rVV10 run on C16H6Cl2N4 (P21/c), at 2 gigapascals finished: frequency of the lowest Γ-point optical mode (negative values denote imaginary frequencies) = 26.68 cm⁻¹
PET-OMAD-S (machine-learned potential) run on ZrPtSn2S8 (C2/m) finished: frequency of the lowest Γ-point optical mode (negative values denote imaginary frequencies) = -74.65 cm⁻¹
PET-OMat-S (machine-learned potential) run on Ba2Sr2LiZn (Amm2) finished: frequency of the lowest Γ-point optical mode (negative values denote imaginary frequencies) = 41.94 cm⁻¹
PET-OMAD-S+D3(BJ) (machine-learned potential) run on C24H12 (P21/c), at 3 gigapascals finished: frequency of the lowest Γ-point optical mode (negative values denote imaginary frequencies) = 54.22 cm⁻¹
GGA-PBEsol run on Sr2In6Sn (P-3m1) finished: frequency of the lowest Γ-point optical mode (negative values denote imaginary frequencies) = 39.13 cm⁻¹
r²SCAN run on Cs2UO4 (I4/mmm), +2.25% biaxial strain in (001), no Poisson relaxation finished: frequency of the lowest Γ-point optical mode (negative values denote imaginary frequencies) = 63.31 cm⁻¹, orientationally averaged electronic relative permittivity εr,∞ = 3.716, polarization-averaged long-wavelength refractive index = 1.928, birefringence (ne − no) = -0.236
HSEsol run on HfTi2Zn3 (P4/mmm) finished: frequency of the lowest Γ-point optical mode (negative values denote imaginary frequencies) = 103.0 cm⁻¹
MACE-MPA-0 (machine-learned potential) run on Pd3Au3In2 (Pmmm) finished: frequency of the lowest Γ-point optical mode (negative values denote imaginary frequencies) = 59.46 cm⁻¹
GGA-PBEsol run on Be4OsGe (F-43m) finished: frequency of the lowest Γ-point optical mode (negative values denote imaginary frequencies) = 174.7 cm⁻¹
GAM run on MgTl2CdF6 (P4/mmm) finished: frequency of the lowest Γ-point optical mode (negative values denote imaginary frequencies) = 24.05 cm⁻¹, orientationally averaged electronic relative permittivity εr,∞ = 2.937, polarization-averaged long-wavelength refractive index = 1.714, birefringence (ne − no) = -0.006
GFN1-xTB (tight binding) run on Pb4SnSe3Te2 (I4mm) finished: frequency of the lowest Γ-point optical mode (negative values denote imaginary frequencies) = -56.83 cm⁻¹
GFN1-xTB (tight binding) run on V6C3P (R3) finished: frequency of the lowest Γ-point optical mode (negative values denote imaginary frequencies) = 118.6 cm⁻¹
SevenNet-0 (machine-learned potential) run on Lu3O (P63/mcm) finished: frequency of the lowest Γ-point optical mode (negative values denote imaginary frequencies) = -248.7 cm⁻¹
PET-OMAD-S (machine-learned potential) run on AuBiAs (P213) finished: frequency of the lowest Γ-point optical mode (negative values denote imaginary frequencies) = 39.05 cm⁻¹
SevenNet-l3i5 (machine-learned potential) run on Pu2SOBr2 (P-4m2) finished: frequency of the lowest Γ-point optical mode (negative values denote imaginary frequencies) = -109.8 cm⁻¹
PET-MAD-S 1.6 (machine-learned potential) run on NiPdSi2O8 (Imm2) finished: frequency of the lowest Γ-point optical mode (negative values denote imaginary frequencies) = 125.0 cm⁻¹
EAM (force field) run on Ta6W (R-3) finished: frequency of the lowest Γ-point optical mode (negative values denote imaginary frequencies) = 79.79 cm⁻¹
SevenNet-l3i5 (machine-learned potential) run on BaMg2LaCu (P4/mmm) finished: frequency of the lowest Γ-point optical mode (negative values denote imaginary frequencies) = -72.66 cm⁻¹
PET-OMat-S (machine-learned potential) run on PdFe2CoNi (P4mm) finished: frequency of the lowest Γ-point optical mode (negative values denote imaginary frequencies) = 64.20 cm⁻¹
GGA-PBEsol run on LaCuO3 (Ama2) finished: frequency of the lowest Γ-point optical mode (negative values denote imaginary frequencies) = 108.8 cm⁻¹
PET-OMAD-S (machine-learned potential) run on Cd5S2SeTe2 (Cm) finished: frequency of the lowest Γ-point optical mode (negative values denote imaginary frequencies) = 29.93 cm⁻¹
HISS run on Mg4PdHg2 (R-3m) finished: frequency of the lowest Γ-point optical mode (negative values denote imaginary frequencies) = 46.20 cm⁻¹
SOGGA run on Cd5BeSe4Te2 (P3m1) finished: frequency of the lowest Γ-point optical mode (negative values denote imaginary frequencies) = 15.95 cm⁻¹
MACE-MPA-0 (machine-learned potential) run on Mn6ZnGeN2 (P4/mmm) finished: frequency of the lowest Γ-point optical mode (negative values denote imaginary frequencies) = 99.30 cm⁻¹
GGA-PBEsol run on Zn3Al2O6 (R3m) finished: frequency of the lowest Γ-point optical mode (negative values denote imaginary frequencies) = 60.24 cm⁻¹
PET-MAD-S 1.6 (machine-learned potential) run on CaVAsO6 (P312) finished: frequency of the lowest Γ-point optical mode (negative values denote imaginary frequencies) = -30.70 cm⁻¹
GGA-PBEsol run on Ba2AlAgO4 (P4/mmm) finished: frequency of the lowest Γ-point optical mode (negative values denote imaginary frequencies) = 97.21 cm⁻¹, orientationally averaged electronic relative permittivity εr,∞ = 5.193, polarization-averaged long-wavelength refractive index = 2.279, birefringence (ne − no) = 0.164
SevenNet-0 (machine-learned potential) run on Pd6AuCu2Sn3 (Pmmm), -2.25% biaxial strain in (010), no Poisson relaxation finished: frequency of the lowest Γ-point optical mode (negative values denote imaginary frequencies) = 30.60 cm⁻¹
DFT-LDA run on CaRh3Ga2 (P6/mmm) finished: frequency of the lowest Γ-point optical mode (negative values denote imaginary frequencies) = 47.98 cm⁻¹
SevenNet-0 (machine-learned potential) run on GaB2NSb2 (P3m1) finished: frequency of the lowest Γ-point optical mode (negative values denote imaginary frequencies) = 54.32 cm⁻¹
GGA-PBEsol run on Na2HgGeS4 (I-42m) finished: frequency of the lowest Γ-point optical mode (negative values denote imaginary frequencies) = 43.26 cm⁻¹
SevenNet-0 (machine-learned potential) run on V3RhGaTe8 (R3m) finished: frequency of the lowest Γ-point optical mode (negative values denote imaginary frequencies) = 52.39 cm⁻¹